Computed values

formula & space group & case & method & remark & result & experimental value \\
\hline
VNbO4 & C2/m & - & PET-OMat-S (machine-learned potential) & - & mean atomic volume 13.5 Å^3/atom & - \\
stannite Cu$_{2}$HgGeS$_{4}$ & I$\bar{4}$2m & substitutional selenium on the germanium site, 1 in 5 & r2SCAN & - & unit-cell parameter a 5.488 Å; c lattice constant 10.70 Å; ⟨d⟩ from the doped site to its 4 NNs 2.478 Å; relative change in volume per atom 1.219 % & - \\
Cr$_{2}$Ga & I4/mmm & - & PBEsol+DMFT & - & largest paramagnetic-state d-shell local moment at long times 0.282 μ_B; max. instantaneous d moment 1.962 μ_B; quasiparticle mass enhancement 1.347 & - \\
FrLuS$_{2}$ & - & (11$\bar{2}$0)-cut slab, about 8 Å thick (on the ordered crystal's own axes) & PBEsol & - & EA 1.96 eV & - \\
BaIrAl4 & Pmma & - & PET-OMat-S (machine-learned potential) & - & bulk elastic modulus 63 GPa & - \\
MnFe$_{4}$PtNi$_{2}$ & Cm & (010) surface, 6.8 Å film & PBEsol & - & ⟨d$_{NN}$⟩ 2.389 Å; geometric slab thickness excluding atomic radii 5.852 Å; closest atom–atom distance 2.260 Å & - \\
Tl$_{2}$Sn$_{2}$S$_{3}$ & C2/c & substitutional indium on the tin site, 1 in 8 & LDA & doubtful: it includes the strain energy of another functional's geometry & energy of substitution 0.46 eV & - \\
LaCoPdP2 & Cmme & - & HSE06 & - & DOS within ~0.4 eV of E$_{F}$ 0.301 states/eV per atom & - \\
Ir$_{4}$Cu$_{3}$O$_{12}$ & Im$\bar{3}$ & substitutional gold on the copper site, 1 in 6 & r2SCAN & - & DOS within ~0.4 eV of E$_{F}$ 0.690 states/eV per atom & - \\
La2Ni2O5 & P42/m & (101) surface, 8.3 Å film & r²SCAN+rVV10 & - & EA 3.55 eV & - \\
Magnéli phase Ti$_{5}$O$_{9}$ & - & - & MGGAC & - & DOS within ~0.4 eV of E$_{F}$ 0.400 states/eV per atom; spin polarization P close to the Fermi level 65.17 %; largest atomic spin magnetic moment 0.550 μ_B & - \\
NbS$_{2}$H & - & substitutional selenium on the sulfur site in a sheet, 1 in 18 & HSE06 & - & theoretical widest gap in the density of states around E$_{F}$ 3.201 eV; theoretical energy gap between occupied and unoccupied states 3.201 eV & - \\
RuCoAl & Cmcm & - & PBEsol & - & magnetization M 0.64 Bohr magnetons per atom & - \\
PdZn$_{3}$ & C2/m & neutral interstitial nitrogen atom, 32-atom cell & WC & - & DOS within ~0.4 eV of E$_{F}$ 0.265 states/eV per atom & - \\
SrMg$_{4}$ & I4/m & (100) surface, 10.8 Å film & HISS & doubtful: the cells may differ in a second way, such as a distortion that only some of them made, so their differences needn't come from the stated change & vacuum work function 2.81 eV & - \\
Pt2Ge & I4/mmm & Al substituting for Ge, 1 in 8 & HSE06 & - & DOS within ~0.4 eV of E$_{F}$ 0.232 states/eV per atom & - \\
Co3IrSb4P4 & P1 & - & r2SCAN & - & mean atomic volume 16.9 Å^3/atom & - \\
Cu3AsS4 & P-43m & Ag substituting for Cu, 1 in 12 & r2SCAN & - & unit-cell parameter a 5.290 Å; ⟨d⟩ from the doped site to its 4 NNs 2.481 Å; relative change in volume per atom 1.928 % & - \\
NaAlSi & P4/nmm & substitutional zinc on the silicon site, 1 in 8 & r2SCAN & - & DOS within ~0.4 eV of E$_{F}$ 0.217 states/eV per atom & - \\
BaSrZrS$_{2}$Te$_{2}$ & Cmcm & - & r2SCAN & - & theoretical band gap E$_{g}$ 0.28 eV & - \\
Ga$_{2}$SiSe & I$\bar{4}$2d & (110) surface, 6.0 Å film & r²SCAN+rVV10 & - & ionization energy 5.22 eV & - \\
Sc3Ir3Ge2Si & P31m & neutral Sc-on-Ir antisite, 27-atom cell, from the pure elements & r2SCAN & - & defect formation enthalpy ΔH$_{f}$ 1.04 eV & - \\
Rb$_{2}$CuBr$_{3}$ & Pnma & substitutional chlorine on the bromine site (site 1 of 3), 1 in 24 & r2SCAN & - & energy of substitution -0.30 eV & - \\
SiO2 & C2/m & - & HSE12s & - & theoretical widest gap in the density of states around E$_{F}$ 7.705 eV; theoretical energy gap between occupied and unoccupied states 7.705 eV & SiO2 (phase not stated): band gap 9.2 eV \\
Mg3Zn5Se4Te4 & Pm & Li substituting for Zn (site 1 of 5), 1 in 10 & vdW-DF3-opt2 & - & theoretical widest gap in the density of states around E$_{F}$ 1.003 eV; theoretical energy gap between occupied and unoccupied states 0.000 eV & - \\
ZrV$_{2}$Te$_{6}$ & C2/m & free-standing 2D crystal, 1 layer & rVV10 & doubtful: the cells may differ in a second way, such as a distortion that only some of them made, so their differences needn't come from the stated change & DOS within ~0.2 eV of E$_{F}$ 0.562 states/eV per atom; spin polarization P close to the Fermi level 62.46 %; largest atomic spin magnetic moment 1.460 μ_B & - \\
IrNi$_{7}$ & Fm$\bar{3}$m & substitutional ruthenium on the iridium site, 1 in 4 & HSE06 & doubtful: the cell isn't fully relaxed & DOS within ~0.4 eV of E$_{F}$ 0.390 states/eV per atom; spin polarization P close to the Fermi level -57.23 %; net magnetic moment of the simulation cell (spin only) 31.8 μ_B; largest atomic spin magnetic moment 1.812 μ_B & - \\
SrMoO$_{4}$ (strontium molybdate) & P2$_{1}$/c & (001) surface, 10.5 Å film & LDA & - & EA 3.46 eV & - \\
IrIn$_{8}$O$_{8}$ & I4/mmm & neutral interstitial carbon atom, 34-atom cell & r2SCAN & - & DOS within ~0.4 eV of E$_{F}$ 0.004 states/eV per atom; net magnetic moment of the simulation cell (spin only) 0.000 μ_B; largest atomic spin magnetic moment 0.000 μ_B & - \\
ScPdSi & P31m & - & GAM & - & DOS within ~0.4 eV of E$_{F}$ 0.571 states/eV per atom & - \\
Mg$_{2}$Ga & P6$_{3}$/mmc & (0001) surface, 14.4 Å film & PBEsol & - & surface formation energy 0.63 J/m^2 & - \\
Pt$_{2}$In$_{3}$ & P$\bar{3}$m1 & (10$\bar{1}$0) surface, 3.9 Å film & r2SCAN & - & DOS within ~0.2 eV of E$_{F}$ 0.660 states/eV per atom & - \\